Computed values

| Formula | Symmetry | Method | Enthalpy of formation [eV atom⁻¹] |
|---|---|---|---|
| SnIn2S2Te2 | R3m | vdW-DF3-opt2 | -0.41 |
| H2InI3Br2 | P1 | HSE06+D3(BJ) | -0.62 |
| Bi2STeI2 | P3m1 | PET-MAD-S 1.6+D3(BJ) (machine-learned potential) | -0.58 |
| Mg5PdAl | P4/mmm | r²SCAN-L | -0.22 |